WCl6 on clean CoSi2(111) with a Si-Co-Si trilayer termination, molecularly adsorbed at 0.91 per nm² by r²SCAN+rVV10 (remark: at best metastable, as a reacted form is lower in r2SCAN+rVV10) → net Bader charge of the adsorbate -1.48 e, ΔΦ 0.47 eV, adsorbate spin magnetic moment from Hirshfeld partitioning (absolute value) 1.88 μB
SiI2OH adsorbed on Si-terminated tetragonal WSi2(112) by rev-vdW-DF2 (remark: some starts fell apart, so it may be short-lived) → net Bader charge of the adsorbate -0.27 e, adsorbate-induced work function change, one adsorbate per 1.24 nm² -0.10 eV, highest harmonic wavenumber of the adsorbate 3412 cm-1
SiMe2(NMe2)2 adsorbed on amorphous Al2O3 with 7.2 OH per nm², molecularly adsorbed at 0.90 per nm² by r²SCAN+rVV10 (remark: one small patch, and a learned potential made the glass; the surface is metastable, as it has a lower form) → net Bader charge of the adsorbate 0.06 e, VL shift upon adsorption -1.09 eV
CoCp2 adsorbed on bare Si(100), with buckled dimers (p(2×2)), molecularly adsorbed at 0.85 per nm² by r²SCAN+rVV10 (remark: partly dissociated, with a bond stretched by over 18%) → net Bader charge of the adsorbate -0.64 e, VL shift upon adsorption -0.96 eV, adsorbate spin magnetic moment from Hirshfeld partitioning (absolute value) 1.01 μB
tBuNH2 adsorbed on α-quartz SiO2(0001) with 9.7 geminal silanols per nm², molecularly adsorbed at 0.70 per nm² by r²SCAN+rVV10 → net Bader charge of the adsorbate 0.14 e, VL shift upon adsorption -0.74 eV
RhO(CH2CHCHCH2)/Rh(211) adsorption system by rev-vdW-DF2 → net Bader charge of the adsorbate -0.70 e, adsorbate-induced work function change, one adsorbate per 1.07 nm² -0.42 eV, highest harmonic wavenumber of the adsorbate 3043 cm-1
ZrCl4 on the hydroxylated (001) facet of anatase-phase TiO2 carrying 4.7 terminal OH groups per nm², molecularly adsorbed at 0.78 per nm² by r²SCAN+rVV10 (remark: the real surface's reconstruction is left out) → net Bader charge of the adsorbate 0.00 e, VL shift upon adsorption 0.45 eV
Al(CH3)3/Al-terminated RuAl(100) with an F precoverage of 16.7 nm⁻², A = 1.07 nm² by rev-vdW-DF2 (remark: the surface itself rearranges; an adsorbed state may be short-lived) → net Bader charge of the adsorbate 0.12 e, Δφ on adsorption -0.07 eV, highest harmonic wavenumber of the adsorbate 3026 cm-1
CH3C(O)2CHC(CH2)O/Mo(111) adsorption system by rev-vdW-DF2 → net Bader charge of the adsorbate -2.17 e, adsorbate-induced work function change, one adsorbate per 1.2 nm² -0.14 eV, highest harmonic wavenumber of the adsorbate 3077 cm-1
WF6 adsorbed on a free sheet of graphene, coverage 0.77 per nm², intact by r²SCAN+rVV10 → net Bader charge of the adsorbate -0.17 e, ΔΦ 0.94 eV
Ru(cyclo[C(CHCH3)CHCHCHCHCH])(chd) adsorbed on Ru(10-11), chd: 1,3-cyclohexadiene by rev-vdW-DF2 → net Bader charge of the adsorbate -0.83 e, adsorbate-induced work function change, one adsorbate per 1.59 nm² -1.18 eV, highest harmonic wavenumber of the adsorbate 3088 cm-1
Hf(CH3NCH2)(N(CH3)2) adsorbed on Si-terminated HfSi(210) (axes b < c < a) by rev-vdW-DF2 → net Bader charge of the adsorbate -0.03 e, adsorbate-induced work function change, one adsorbate per 1.07 nm² -0.96 eV, highest harmonic wavenumber of the adsorbate 2999 cm-1
CCHCHC adsorbed on Ir(211) with an O precoverage of 5.5 nm⁻², A = 1.09 nm² by rev-vdW-DF2 → net Bader charge of the adsorbate -0.51 e, Δφ on adsorption -0.35 eV, highest harmonic wavenumber of the adsorbate 3093 cm-1
cyclo[C(CHCH2)CHCHCHCH](ads) on Co(0001) by rev-vdW-DF2 → net Bader charge of the adsorbate -0.75 e, adsorbate-induced work function change, one adsorbate per 0.85 nm² -1.20 eV, highest harmonic wavenumber of the adsorbate 3091 cm-1
TiCl4 on Cl-terminated Si0.5Ge0.5(100)-(2×1), with one Cl per dimer atom, molecularly adsorbed at 0.82 per nm² by r²SCAN+rVV10 (remark: one random arrangement of the alloy) → net Bader charge of the adsorbate 0.00 e, VL shift upon adsorption 0.06 eV
Ti(CH3)Cp adsorbed on Si-terminated TiSi(210) (axes b < c < a) by rev-vdW-DF2 → net Bader charge of the adsorbate 0.19 e, adsorbate-induced work function change, one adsorbate per 0.97 nm² -0.71 eV, highest harmonic wavenumber of the adsorbate 3149 cm-1
SiCl2CH3* on Co/Si-terminated CoSi(100) by rev-vdW-DF2 → net Bader charge of the adsorbate -0.16 e, adsorbate-induced work function change, one adsorbate per 1.17 nm² 0.07 eV, highest harmonic wavenumber of the adsorbate 3033 cm-1
Ta(OEt)5 adsorbed on bare Cu(111), coverage 0.67 per nm², intact by r²SCAN+rVV10 → net Bader charge of the adsorbate -0.17 e, ΔΦ -1.33 eV
AlCpCl adsorbed on Al-terminated Al3Ti(110) by rev-vdW-DF2 → net Bader charge of the adsorbate -0.75 e, adsorbate-induced work function change, one adsorbate per 1.4 nm² -0.25 eV, highest harmonic wavenumber of the adsorbate 3131 cm-1
SiH3Cl adsorbed on Si-terminated tetragonal MoSi2(112) precovered with 12.1 O per nm², 1.24 nm² cell by rev-vdW-DF2 (remark: the surface itself rearranges; the layer has a lower arrangement that the search missed; may include a further rebuilding of the surface) → net Bader charge of the adsorbate 0.09 e, Δφ on adsorption -0.86 eV, highest harmonic wavenumber of the adsorbate 2248 cm-1
SiH3Cl adsorbate on non-crystalline HfO2 with an areal density of 6.7 OH groups per nm², molecularly adsorbed at 0.84 per nm² by r²SCAN+rVV10 (remark: one small patch, and a learned potential made the glass; at best metastable, as a reacted form is lower in r2SCAN+rVV10) → net Bader charge of the adsorbate 0.04 e, VL shift upon adsorption 0.93 eV
SiHI2 adsorbed on Si-terminated IrSi(011) (axes b < a < c) by rev-vdW-DF2 (remark: some starts fell apart, so it may be short-lived) → net Bader charge of the adsorbate 0.37 e, adsorbate-induced work function change, one adsorbate per 1.57 nm² -0.20 eV, highest harmonic wavenumber of the adsorbate 1458 cm-1
CH2C(CH2)NH adsorbed on Ni-terminated δ-Ni2Si(100) (axes b < a < c) by rev-vdW-DF2 → net Bader charge of the adsorbate -0.50 e, adsorbate-induced work function change, one adsorbate per 1.05 nm² -0.37 eV, highest harmonic wavenumber of the adsorbate 3365 cm-1
TiCpCl2 adsorbed on Al-terminated γ-TiAl(110) by rev-vdW-DF2 → net Bader charge of the adsorbate -0.75 e, adsorbate-induced work function change, one adsorbate per 1.37 nm² -0.15 eV, highest harmonic wavenumber of the adsorbate 3166 cm-1